| Formula | Symmetry | Case | expt. | Theory | Remark | Result |
|---|---|---|---|---|---|---|
| HfW₂ | P6₃/mmc, no. 194 | - | - | HSE06 | - | elastic stiffness constant C33 378.0 GPa; elastic stiffness constant C44 87.71 GPa; Hill-averaged Poisson ratio 0.308; speed of sound (longitudinal, polycrystalline) 4.748 km s⁻¹; transverse sound velocity v_t of the polycrystalline aggregate 2.502 km s⁻¹; θ_D from elastic constants 316.6 K |
| Pt₂Pb₅ | R3̄m, no. 166 | - | - | BEEF-vdW | - | average DOS within approximately ±0.2 eV of the Fermi level 0.508 states/eV per atom |
| BaMg₂Au₂ | I4/mmm, no. 139 | uniaxial strain ∥ [001]: +1.5%, transverse dimensions constant | - | r2SCAN | - | ⟨d_NN⟩ 2.923 angstrom; minimum first-shell distance around Au 2.773 angstrom; first-shell Au bond distance (max.) 3.127 angstrom |
| MnCu₄S₅ | I4̄, no. 82 | +1% equibiaxial strain in (001) | - | PBEsol | - | mean atomic volume 17.0 Å³/atom |
| ZrV2WN2 | P21/m | - | - | HSE12s | - | average DOS within approximately ±0.4 eV of the Fermi level 0.354 states/eV per atom |
| orthorhombic BeSiN2 | Pna21 | - | a = 2.869, c = 4.668 Å (mean value; basic cell, superstructure ignored, on the paper's own axes), density = 3.24 g/cm³ (298 K, X-ray) | HSE06 | - | lattice parameter a 4.961 angstrom; length of lattice vector b 5.729 angstrom; c-axis lattice parameter 4.660 angstrom; density ρ 3.266 g/cc; ⟨d_NN⟩ 1.739 angstrom; minimum first-shell distance around Si 1.731 angstrom |
| Cu₂Se₃ | R3̄m, no. 166 | in the Cu₂Te₃ lattice | - | LDA | - | calculated energy gap 0.00 eV |
| SrSn3Ti4O12 | Amm2 | - | - | MVS | doubtful | electron band mass 1.33 m₀ |
| V₆GeSi | Pm3̄, no. 200 | P = 6 GPa | - | PBEsol | - | mean atomic volume 12.5 Å³/atom |
| CdTl₄P₄Se | R3m, no. 160 | - | - | TASK | - | calculated energy gap 0.00 eV |
| Pt₄B | R3̄m, no. 166 | - | - | SCAN+rVV10 | - | average DOS within approximately ±0.2 eV of the Fermi level 0.608 states/eV per atom |
| HfZr₂Pt₄As₄ | I4̄2m, no. 121 | - | - | HLE17 | - | electron band mass 0.15 m₀ |